orthorhombic HfO2 in Pca2_1, no. 29, O_i–Si_Hf center, charge +1, spin 1/2, about C1 symmetry by HSE06 hybrid DFT (remark: the electron may be partly the host's own) → total spin-up minus spin-down population of the Hf atoms 0.01 electrons, total spin-up minus spin-down population of the O atoms 1.00 electrons, total spin-up minus spin-down population of the Si atoms -0.01 electrons